First-principles data

| crystal | system | functional | remark | result |
|---|---|---|---|---|
| a-InGaZnO₄ at a low density of 4.75 g/cm³ | O atom (bonded to 1 In, 1 Ga and 1 Zn; 1.59 Å from the defect) at interstitial H (charge -1; as a hydroxyl; nearest metals Ga at 2.4 Å, Zn at 2.7 Å, In at 2.7 Å, In at 2.9 Å and Ga at 2.9 Å) | LAK on r²SCAN geometries | such values missed their lab check; a learned potential made the glass; it may ionize in a larger cell; metals trap two of the electrons, and in HSE06 such forms are almost never as stable as charge +1 | C_Q (e²qQ/h) of ¹⁷O 3.46 MHz |
| amorphous 2:1:3 indium-gallium-zinc oxide | O atom (bonded to 1 In, 1 Ga and 2 Zn; 3.18 Å from the defect) at an O vacancy holding one H (charge -1; as H on metal; the missing O was bonded to 2 In and 1 Zn; nearest metals Zn at 1.8 Å, In at 2.1 Å, In at 2.3 Å, In at 3.3 Å and In at 3.4 Å) | DFT-r2SCAN | such values missed their lab check; a learned potential made the glass; metals trap two of the electrons, and in HSE06 such forms are almost never as stable as charge +1; includes a lasting rearrangement of the glass | C_Q (e²qQ/h) of ¹⁷O -1.58 MHz; electric-field-gradient (EFG) asymmetry η 0.28 |